First-principles data

Q: What does RPBE ΔSCF on r²SCAN+rVV10 geometries give for a surface Ru atom (bonded to 9 Ru, and to C of the adsorbate; level with the adsorbate-free surface's top heavy atom) beside intact adsorbed benzaldehyde on clean Ru(0001) (surface coverage 0.99 nm⁻²) (remark: its lab check passed, but had no case like this)?
A: The core-level Ru 3d5/2 binding energy (from the Fermi level, calibrated to one measured line) is 279.71 eV and the core-level Ru 3d5/2 binding-energy shift (relative to the substrate's own line) is -0.29 eV.